At the a learned potential, quasi-harmonic to first order, on a structure that the potential relaxed and DFT didn't level, Fe2Co7Al2B8 [#71] shows an orientationally averaged coefficient of linear thermal expansion α at room temperature from a machine-learned interatomic potential of 7.9 ×10⁻⁶ K⁻¹, a mean αL (ML potential, 300–1000 K) of 9.5 ×10⁻⁶ K⁻¹, a Grüneisen parameter γ at room temperature (MLIP) of 1.53, an αV KT (300 K, ML potential) of 5.50 MPa/K, an a-axis CTE at room temperature (MLIP) of 5.9 ×10⁻⁶ K⁻¹ and a MLIP-predicted axial thermal expansion coefficient αb at room temperature of 12.5 ×10⁻⁶ K⁻¹.

According to a learned potential, quasi-harmonic to first order, on a structure that the potential relaxed and DFT didn't, AgAlO2 [R-3m] has an orientationally averaged coefficient of linear thermal expansion α at room temperature from a machine-learned interatomic potential of 7.2 ×10⁻⁶ K⁻¹, a mean αL (ML potential, 300–1000 K) of 8.9 ×10⁻⁶ K⁻¹, a Grüneisen parameter γ at room temperature (MLIP) of 1.34, an αV KT (300 K, ML potential) of 3.69 MPa/K, an a-axis CTE at room temperature (MLIP) of 8.8 ×10⁻⁶ K⁻¹ and a MLIP-predicted axial thermal expansion coefficient αb at room temperature of 8.8 ×10⁻⁶ K⁻¹.

According to a learned potential, quasi-harmonic to first order, on a structure that the potential relaxed and DFT didn't, ReIrSi4 [Cmce] has an orientationally averaged coefficient of linear thermal expansion α at room temperature from a machine-learned interatomic potential of 7.4 ×10⁻⁶ K⁻¹, a mean αL (ML potential, 300–1000 K) of 8.2 ×10⁻⁶ K⁻¹, a Grüneisen parameter γ at room temperature (MLIP) of 1.69, an αV KT (300 K, ML potential) of 4.19 MPa/K, an a-axis CTE at room temperature (MLIP) of 8.3 ×10⁻⁶ K⁻¹ and a MLIP-predicted axial thermal expansion coefficient αb at room temperature of 6.9 ×10⁻⁶ K⁻¹.

According to a learned potential, quasi-harmonic to first order, on a structure that the potential relaxed and DFT didn't, CaHf3B8 [#191] has an orientationally averaged coefficient of linear thermal expansion α at room temperature from a machine-learned interatomic potential of 5.4 ×10⁻⁶ K⁻¹, a mean αL (ML potential, 300–1000 K) of 7.2 ×10⁻⁶ K⁻¹, a Grüneisen parameter γ at room temperature (MLIP) of 1.30, an αV KT (300 K, ML potential) of 3.39 MPa/K, an a-axis CTE at room temperature (MLIP) of 4.8 ×10⁻⁶ K⁻¹ and a MLIP-predicted axial thermal expansion coefficient αb at room temperature of 4.8 ×10⁻⁶ K⁻¹.

According to a learned potential, quasi-harmonic to first order, on a structure that the potential relaxed and DFT didn't, SiOS [I-43m] has an orientationally averaged coefficient of linear thermal expansion α at room temperature from a machine-learned interatomic potential of 5.1 ×10⁻⁶ K⁻¹, a mean αL (ML potential, 300–1000 K) of 6.2 ×10⁻⁶ K⁻¹, a Grüneisen parameter γ at room temperature (MLIP) of 0.18, an αV KT (300 K, ML potential) of 0.21 MPa/K, an a-axis CTE at room temperature (MLIP) of 5.1 ×10⁻⁶ K⁻¹ and a MLIP-predicted axial thermal expansion coefficient αb at room temperature of 5.1 ×10⁻⁶ K⁻¹.

At the a learned potential, quasi-harmonic to first order, on a structure that the potential relaxed and DFT didn't level, Ti3Co2Zn [#227] shows an orientationally averaged coefficient of linear thermal expansion α at room temperature from a machine-learned interatomic potential of 10.3 ×10⁻⁶ K⁻¹, a mean αL (ML potential, 300–1000 K) of 10.9 ×10⁻⁶ K⁻¹, a Grüneisen parameter γ at room temperature (MLIP) of 1.67, an αV KT (300 K, ML potential) of 4.52 MPa/K, an a-axis CTE at room temperature (MLIP) of 10.3 ×10⁻⁶ K⁻¹ and a MLIP-predicted axial thermal expansion coefficient αb at room temperature of 10.3 ×10⁻⁶ K⁻¹.

At the a learned potential, quasi-harmonic to first order, on a structure that the potential relaxed and DFT didn't level, Sc8O [#164] shows an orientationally averaged coefficient of linear thermal expansion α at room temperature from a machine-learned interatomic potential of 10.0 ×10⁻⁶ K⁻¹, a mean αL (ML potential, 300–1000 K) of 10.6 ×10⁻⁶ K⁻¹, a Grüneisen parameter γ at room temperature (MLIP) of 1.13, an αV KT (300 K, ML potential) of 1.99 MPa/K, an a-axis CTE at room temperature (MLIP) of 7.1 ×10⁻⁶ K⁻¹ and a MLIP-predicted axial thermal expansion coefficient αb at room temperature of 7.1 ×10⁻⁶ K⁻¹.

According to a learned potential, quasi-harmonic to first order, on a structure that the potential relaxed and DFT didn't, Al4B6O15 [#146] has an orientationally averaged coefficient of linear thermal expansion α at room temperature from a machine-learned interatomic potential of 3.7 ×10⁻⁶ K⁻¹, a mean αL (ML potential, 300–1000 K) of 5.5 ×10⁻⁶ K⁻¹, a Grüneisen parameter γ at room temperature (MLIP) of 0.51, an αV KT (300 K, ML potential) of 1.16 MPa/K, an a-axis CTE at room temperature (MLIP) of 5.6 ×10⁻⁶ K⁻¹ and a MLIP-predicted axial thermal expansion coefficient αb at room temperature of 5.6 ×10⁻⁶ K⁻¹.

According to a learned potential, quasi-harmonic to first order, on a structure that the potential relaxed and DFT didn't, La8CN6 [#225] has an orientationally averaged coefficient of linear thermal expansion α at room temperature from a machine-learned interatomic potential of 11.5 ×10⁻⁶ K⁻¹, a mean αL (ML potential, 300–1000 K) of 12.0 ×10⁻⁶ K⁻¹, a Grüneisen parameter γ at room temperature (MLIP) of 1.86, an αV KT (300 K, ML potential) of 3.54 MPa/K, an a-axis CTE at room temperature (MLIP) of 11.5 ×10⁻⁶ K⁻¹ and a MLIP-predicted axial thermal expansion coefficient αb at room temperature of 11.5 ×10⁻⁶ K⁻¹.

According to a learned potential, quasi-harmonic to first order, on a structure that the potential relaxed and DFT didn't, Co2FeGe [Fm-3m] has an orientationally averaged coefficient of linear thermal expansion α at room temperature from a machine-learned interatomic potential of 9.6 ×10⁻⁶ K⁻¹, a mean αL (ML potential, 300–1000 K) of 10.3 ×10⁻⁶ K⁻¹, a Grüneisen parameter γ at room temperature (MLIP) of 1.67, an αV KT (300 K, ML potential) of 5.50 MPa/K, an a-axis CTE at room temperature (MLIP) of 9.6 ×10⁻⁶ K⁻¹ and a MLIP-predicted axial thermal expansion coefficient αb at room temperature of 9.6 ×10⁻⁶ K⁻¹.

According to a learned potential, quasi-harmonic to first order, on a structure that the potential relaxed and DFT didn't, Li18ZnNi3Mn4(CO3)8F18 [#2] has an orientationally averaged coefficient of linear thermal expansion α at room temperature from a machine-learned interatomic potential of 16.9 ×10⁻⁶ K⁻¹, a mean αL (ML potential, 300–1000 K) of 19.5 ×10⁻⁶ K⁻¹, a Grüneisen parameter γ at room temperature (MLIP) of 1.41 and an αV KT (300 K, ML potential) of 4.58 MPa/K.

According to a learned potential, quasi-harmonic to first order, on a structure that the potential relaxed and DFT didn't, Ti2Cu2B3 [#63] has an orientationally averaged coefficient of linear thermal expansion α at room temperature from a machine-learned interatomic potential of 8.5 ×10⁻⁶ K⁻¹, a mean αL (ML potential, 300–1000 K) of 10.0 ×10⁻⁶ K⁻¹, a Grüneisen parameter γ at room temperature (MLIP) of 1.64, an αV KT (300 K, ML potential) of 4.84 MPa/K, an a-axis CTE at room temperature (MLIP) of 9.1 ×10⁻⁶ K⁻¹ and a MLIP-predicted axial thermal expansion coefficient αb at room temperature of 10.4 ×10⁻⁶ K⁻¹.